{"compound": "thermal ALD of Mo on Mo(111) from Mo(PhEt)2, then O3", "system": "doses: 10 Pa for 2 s then 100 Pa for 10 s, with 5 s purges, PhEt: ethylbenzene", "method": "a mean-field microkinetic model on RPBE//rev-vdW-DF2 (worse than guessing on published processes)", "remark": "this model missed its lab check; the growth of metal is probably false, as such processes give oxides; the precursor already loosens a ligand as it lands; the model has no sink for the precursor's carbon, so any that stays limits growth; saturation is unsure, as dense layers rebuild the surface; no growth of Mo, with solid Mo4O11 favoured; that may be false, as this functional puts deposition too far uphill", "net growth per cycle (GPC) of Mo at 100 °C [atoms/nm²]": 0.00, "net growth per cycle (GPC) of Mo at 200 °C [atoms/nm²]": 0.00, "net growth per cycle (GPC) of Mo at 300 °C [atoms/nm²]": 0.00, "net growth per cycle (GPC) of Mo at 400 °C [atoms/nm²]": 0.00}